DFT results

Compound & Case & Method & Result \\
\hline
gaseous MoCl3(NMe2)⁻ & quartet, anion of: trichloro(dimethylamido)molybdenum & ωB97X-D3(BJ) & minimum Mo–Cl distance between central atom and ligand 2.350 Å; maximum centre-to-ligand Mo–Cl distance 2.412 Å; Mo–N interatomic distance 1.942 Å; narrowest Cl–Mo–Cl angle 97 deg; largest Cl–Mo–Cl bond angle 145 deg; minimum bond angle θ(Cl–Mo–N) 99 deg \\
gaseous MoCl5(OH)⁻ & doublet, anion of: pentachloro(hydroxo)molybdenum & ωB97X-D3(BJ) & minimum Mo–Cl distance between central atom and ligand 2.299 Å; maximum centre-to-ligand Mo–Cl distance 2.458 Å; Mo–O interatomic distance 1.828 Å; narrowest Cl–Mo–Cl angle 83 deg; largest Cl–Mo–Cl bond angle 176 deg; minimum bond angle θ(Cl–Mo–O) 78 deg \\